DFT results

formula; space group; case; theory; result
PtSn; P63/mmc; on the lattice of AuSn; revPBE; "D(E) averaged from about 0.2 eV below to about 0.2 eV above E_F 0.511 states/eV per atom; mean Fermi speed 7.646 10⁵ m/s"
Mg3Zn5S4Se4; Pm; -; DFT-PBEsol; "distance from selenium to the closest atom in its first coordination shell 2.424 Å; maximum distance from Se to its first-shell neighbors 2.554 Å"